amorphous InGaZnO4 (cooled at 270 K/ps), O atom (neighbours Zn at 2.09 Å (which has 4 O), In at 2.11 Å (5 O), In at 2.19 Å (6 O), In at 2.22 Å (5 O); 2.65 Å from the defect) at an O vacancy (charge 0; the missing O was bonded to 2 In and 1 Ga; nearest metals Ga at 1.7 Å, In at 2.0 Å, In at 2.5 Å, Zn at 2.9 Å and In at 3.0 Å) | HSE06 on r²SCAN geometries (remark: such values missed their lab check; a learned potential made the glass; the sign means little, as η is near 1) | nuclear quadrupole coupling constant C_Q of ¹⁷O: 2.60 MHz | η (EFG): 0.88